DFT results

Crystal & Space group & Case & Theory & Remark & Surface energy [J/m²] & expt. \\
\hline
TaTiC & P3m1 & (11$\bar{2}$0) face, 10.7 Å thick film & r2SCAN & - & 3.18 & - \\
TiO$_2$ & Pnma & (010) face, 7.5 Å thick film & PBEsol & doubtful: it includes the strain energy of another functional's geometry & 0.44 & TiO2 (rutile, P42/mnm): mean surface energy 2.2 J/m² (surface enthalpy) \\
rock-salt SrSe & Fm-3m & (110) surface, 13.2 Å film & PBEsol & - & 0.79 & - \\
CuZn & R-3m & (10-10) surface, 6.0 Å film & MACE-MPA-0 (machine-learned potential) & - & 0.97 & - \\